crystal & symmetry & case & theory & result \\
\hline
Al$_4$As$_2$PSb & No. 6 & neutral point defect $\mathrm{Al_{As}}$ (site 1 of 2), 32-atom cell & DFT (LDA) & calculated energy gap between occupied and unoccupied states 0.107 eV \\
CoPt$_3$Al$_6$ & No. 156 & neutral point defect $\mathrm{Co_{Al}}$ (site 4 of 6), 30-atom cell & DFT-PBEsol & density of states within about 0.4 eV of the Fermi energy 0.457 states/eV per atom; spin polarization near the Fermi level -16.40 %; net spin magnetisation per cell 1.948 μ_B; maximum local spin moment 1.695 μ_B \\